Calculated properties

[PBE+D3(BJ)] ordered HgAl0.5In1.5Te4 (#5) (remark: doubtful: it includes the strain energy of another functional's geometry): alloy formation enthalpy from the I-4 parent compounds HgAl2Te4 and HgIn2Te4 = 3.453 meV atom⁻¹